First-principles data

rock-salt sodium hydride by PBEsol -> lattice parameter along the a axis 4.792 Å, ρ 1.449 g cm⁻³, average nearest-neighbour interatomic distance 2.396 Å, shortest Na–X distance (X in the first shell) 2.396 Å, longest center-to-vertex distance in the Na coordination polyhedron 2.396 Å; vs observed: a = 4.88 Å (rock salt, X-ray diffraction), density = 1.38 g/cm³ (rock salt, direct determination)
O6PbSrTi2 (space group P4mm, no. 99), pressurized to 7.5 GPa by PBE -> lattice parameter along the a axis 5.509 Å, unit-cell parameter c 3.941 Å, ρ 6.755 g cm⁻³, average nearest-neighbour interatomic distance 2.054 Å, shortest Ti–X distance (X in the first shell) 1.856 Å, longest center-to-vertex distance in the Ti coordination polyhedron 1.953 Å
AlBe2Hf2Sb (space group P-6m2, no. 187), under biaxial strain of -0.8% in the (0001) plane by LDA -> lattice parameter along the a axis 3.885 Å, unit-cell parameter c 7.118 Å, ρ 9.349 g cm⁻³, average nearest-neighbour interatomic distance 2.434 Å, shortest Hf–X distance (X in the first shell) 2.816 Å, longest center-to-vertex distance in the Hf coordination polyhedron 2.911 Å
Hf2Se3Te3Zr (space group Cm, no. 8), -1% axial strain in the [010] direction by PBE+D3(BJ) -> lattice parameter along the a axis 19.82 Å, unit-cell parameter b 3.759 Å, unit-cell parameter c 6.421 Å, ρ 7.415 g cm⁻³, average nearest-neighbour interatomic distance 2.729 Å, shortest Hf–X distance (X in the first shell) 2.648 Å
Al2As6In5P (space group Imm2, no. 44), under biaxial strain of -0.5% in the (001) plane by PBEsol -> lattice parameter along the a axis 4.182 Å, unit-cell parameter b 4.183 Å, unit-cell parameter c 41.75 Å, ρ 5.041 g cm⁻³, average nearest-neighbour interatomic distance 2.554 Å, shortest P–X distance (X in the first shell) 2.552 Å
Al5GaP6 (space group Cm, no. 8), under biaxial strain of +3% in the (100) plane by PBEsol -> lattice parameter along the a axis 16.36 Å, unit-cell parameter b 3.982 Å, unit-cell parameter c 7.963 Å, ρ 2.576 g cm⁻³, average nearest-neighbour interatomic distance 2.389 Å, shortest Al–X distance (X in the first shell) 2.388 Å
NaSr3BiO6 (space group R-3c), +1.2% uniaxial strain along [1-100] by PBE -> lattice parameter along the a axis 10.16 Å, unit-cell parameter c 11.87 Å, ρ 5.592 g cm⁻³, average nearest-neighbour interatomic distance 2.272 Å, shortest Na–X distance (X in the first shell) 2.469 Å, longest center-to-vertex distance in the Na coordination polyhedron 2.495 Å
AlAuSSe (space group Pmn2_1, no. 31) by PBEsol -> lattice parameter along the a axis 3.707 Å, unit-cell parameter b 10.60 Å, unit-cell parameter c 3.890 Å, ρ 7.280 g cm⁻³, average nearest-neighbour interatomic distance 2.463 Å
N4Nb2TaTi (space group P3m1, no. 156), under biaxial strain of +3% in the (0001) plane by r²SCAN -> lattice parameter along the a axis 3.046 Å, unit-cell parameter c 10.79 Å, ρ 9.011 g cm⁻³, average nearest-neighbour interatomic distance 2.206 Å, shortest N–X distance (X in the first shell) 2.185 Å, longest center-to-vertex distance in the N coordination polyhedron 2.245 Å
Sn3GeSi2N8 (space group C2), +0.8% uniaxial strain along [010] by PBE -> lattice parameter along the a axis 9.833 Å, unit-cell parameter b 7.256 Å, unit-cell parameter c 6.845 Å, ρ 5.573 g cm⁻³, average nearest-neighbour interatomic distance 1.823 Å, shortest Ge–X distance (X in the first shell) 1.910 Å
Sb4Se3Te3, isolated sheet, +2.25% uniaxial strain along the shortest lattice vector by PBE -> lattice parameter along the a axis 4.288 Å, unit-cell parameter b 7.218 Å, average nearest-neighbour interatomic distance 2.916 Å, z_max − z_min of the atomic positions 7.223 Å, shortest Sb–X distance (X in the first shell) 2.800 Å, longest center-to-vertex distance in the Sb coordination polyhedron 3.164 Å
BaSr3F8 (space group R-3m), +1% biaxial strain in the (0001) plane by PBEsol -> lattice parameter along the a axis 4.197 Å, unit-cell parameter c 40.31 Å, ρ 4.473 g cm⁻³, average nearest-neighbour interatomic distance 2.496 Å, shortest Sr–X distance (X in the first shell) 2.466 Å, longest center-to-vertex distance in the Sr coordination polyhedron 2.546 Å
AlGaO6Sc2 (space group R3, no. 146) by PBEsol -> lattice parameter along the a axis 5.117 Å, unit-cell parameter c 13.47 Å, ρ 4.608 g cm⁻³, average nearest-neighbour interatomic distance 1.937 Å, shortest Ga–X distance (X in the first shell) 1.935 Å, longest center-to-vertex distance in the Ga coordination polyhedron 2.092 Å
Li2ZnVF7 (space group Imma) by PBE+U -> lattice parameter along the a axis 7.441 Å, unit-cell parameter b 10.50 Å, unit-cell parameter c 7.022 Å
ReS3SeTi (space group P3m1, no. 156), under biaxial strain of -3% in the (0001) plane by PBE+D3(BJ) -> lattice parameter along the a axis 3.188 Å, unit-cell parameter c 23.64 Å, ρ 6.531 g cm⁻³, average nearest-neighbour interatomic distance 2.409 Å, shortest Ti–X distance (X in the first shell) 2.372 Å, longest center-to-vertex distance in the Ti coordination polyhedron 2.520 Å
Hf2MoN4Ti (space group P4mm, no. 99), pressurized to 9 GPa by r²SCAN -> lattice parameter along the a axis 3.096 Å, unit-cell parameter c 8.753 Å, ρ 11.02 g cm⁻³, average nearest-neighbour interatomic distance 2.102 Å, shortest Hf–X distance (X in the first shell) 2.103 Å, longest center-to-vertex distance in the Hf coordination polyhedron 2.338 Å
CrNbS4 (space group P-6m2, no. 187), under biaxial strain of +0.5% in the (0001) plane by rVV10 (remark: doubtful) -> lattice parameter along the a axis 3.253 Å, unit-cell parameter c 12.10 Å, ρ 4.090 g cm⁻³, average nearest-neighbour interatomic distance 2.420 Å, shortest Nb–X distance (X in the first shell) 2.477 Å, longest center-to-vertex distance in the Nb coordination polyhedron 2.477 Å
HfO8Ti2Zr (space group Pmm2, no. 25) by PBEsol -> lattice parameter along the a axis 3.874 Å, unit-cell parameter b 3.889 Å, unit-cell parameter c 10.10 Å, ρ 5.386 g cm⁻³, average nearest-neighbour interatomic distance 1.978 Å
BaMnPSb (space group I4/mmm) by PBEsol -> lattice parameter along the a axis 4.159 Å, unit-cell parameter c 23.02 Å, ρ 5.755 g cm⁻³, average nearest-neighbour interatomic distance 2.782 Å
Al2CoRu (space group P2_1, no. 4), under biaxial strain of +1.5% in the (100) plane by LDA -> lattice parameter along the a axis 4.590 Å, unit-cell parameter b 4.695 Å, unit-cell parameter c 4.733 Å, ρ 6.968 g cm⁻³, average nearest-neighbour interatomic distance 2.398 Å, shortest Ru–X distance (X in the first shell) 2.438 Å
HfO6Pb2Zr (space group P4mm, no. 99), under biaxial strain of +0.5% in the (001) plane by PBE -> lattice parameter along the a axis 4.176 Å, unit-cell parameter c 8.490 Å, ρ 8.749 g cm⁻³, average nearest-neighbour interatomic distance 2.158 Å, shortest O–X distance (X in the first shell) 1.982 Å, longest center-to-vertex distance in the O coordination polyhedron 2.230 Å
C2MoSi (space group P3m1, no. 156) by r²SCAN -> lattice parameter along the a axis 3.117 Å, unit-cell parameter c 10.99 Å, ρ 5.319 g cm⁻³, average nearest-neighbour interatomic distance 1.933 Å, shortest Mo–X distance (X in the first shell) 1.986 Å, longest center-to-vertex distance in the Mo coordination polyhedron 2.127 Å
AsNb2P (space group Imm2, no. 44) by PBE -> lattice parameter along the a axis 3.384 Å, unit-cell parameter b 3.428 Å, unit-cell parameter c 11.59 Å, ρ 7.204 g cm⁻³, average nearest-neighbour interatomic distance 2.565 Å, shortest As–X distance (X in the first shell) 2.612 Å
C2TaTi (space group R-3m, no. 166), under biaxial strain of +1.5% in the (0001) plane by PBEsol -> lattice parameter along the a axis 3.144 Å, unit-cell parameter c 14.97 Å, ρ 9.828 g cm⁻³, average nearest-neighbour interatomic distance 2.197 Å, shortest Ti–X distance (X in the first shell) 2.192 Å, longest center-to-vertex distance in the Ti coordination polyhedron 2.192 Å
InGa5Sc2N8 (space group P-42m), +2% uniaxial strain along [001] by PBEsol -> lattice parameter along the a axis 4.591 Å, unit-cell parameter c 9.551 Å, ρ 5.488 g cm⁻³, average nearest-neighbour interatomic distance 1.992 Å, shortest Ga–X distance (X in the first shell) 1.966 Å, longest center-to-vertex distance in the Ga coordination polyhedron 1.971 Å
altaite (lead telluride), pressurized to 6 GPa by PBEsol -> lattice parameter along the a axis 6.222 Å, ρ 9.232 g cm⁻³, average nearest-neighbour interatomic distance 3.111 Å, shortest Pb–X distance (X in the first shell) 3.111 Å, longest center-to-vertex distance in the Pb coordination polyhedron 3.111 Å, (V − V0)/V0 -9.970 %; vs observed: PbTe (Fm-3m) at ambient pressure: a = 6.46 Å (single crystal, 300 K); PbTe (NaCl-type, Fm-3m) at ambient pressure: density = 8.219 g/cm³
Ga4SeS3 (space group P3m1), +3.6% biaxial strain in the (0001) plane by PBE+D3(BJ) -> lattice parameter along the a axis 3.781 Å, unit-cell parameter c 15.25 Å, ρ 3.994 g cm⁻³, average nearest-neighbour interatomic distance 2.421 Å, shortest S–X distance (X in the first shell) 2.404 Å, longest center-to-vertex distance in the S coordination polyhedron 2.407 Å
EuO6Ta2 (space group P4/mmm, no. 123), under biaxial strain of -2.4% in the (001) plane by PBE -> lattice parameter along the a axis 3.872 Å, unit-cell parameter c 8.134 Å, ρ 8.305 g cm⁻³, average nearest-neighbour interatomic distance 2.048 Å, shortest O–X distance (X in the first shell) 1.926 Å, longest center-to-vertex distance in the O coordination polyhedron 2.141 Å
LaTe6Y (space group Amm2, no. 38), under biaxial strain of +1.6% in the (001) plane by PBE+D3(BJ) -> lattice parameter along the a axis 4.388 Å, unit-cell parameter b 4.386 Å, unit-cell parameter c 25.38 Å, ρ 6.754 g cm⁻³, average nearest-neighbour interatomic distance 3.152 Å, shortest La–X distance (X in the first shell) 3.251 Å
AlCu2GaO4 (space group P-3m1, no. 164) by PBE -> lattice parameter along the a axis 2.948 Å, unit-cell parameter c 11.48 Å, ρ 5.529 g cm⁻³, average nearest-neighbour interatomic distance 1.898 Å, shortest Cu–X distance (X in the first shell) 1.871 Å, longest center-to-vertex distance in the Cu coordination polyhedron 1.876 Å
SSeSn2 (space group P4/mmm, no. 123) by PBE -> lattice parameter along the a axis 4.211 Å, unit-cell parameter c 5.959 Å, ρ 5.476 g cm⁻³, average nearest-neighbour interatomic distance 2.977 Å, shortest Sn–X distance (X in the first shell) 2.977 Å, longest center-to-vertex distance in the Sn coordination polyhedron 2.979 Å
Al2As8Ga3In3 (space group P3m1, no. 156), under biaxial strain of +2.4% in the (0001) plane by PBE -> lattice parameter along the a axis 4.269 Å, unit-cell parameter c 27.23 Å, ρ 4.663 g cm⁻³, average nearest-neighbour interatomic distance 2.550 Å, shortest Ga–X distance (X in the first shell) 2.510 Å, longest center-to-vertex distance in the Ga coordination polyhedron 2.586 Å